Calculated properties

cubic Ga7Pd3 [Im-3m], n-type conduction by HSE06 + spin-orbit coupling → thermopower S with 1e+18 carriers/cm³ at 300 K 2 μV/K, thermopower S with 1e+19 carriers/cm³ at 300 K 2 μV/K, thermopower S with 1e+20 carriers/cm³ at 300 K 3 μV/K, thermopower S with 1e+21 carriers/cm³ at 300 K 0 μV/K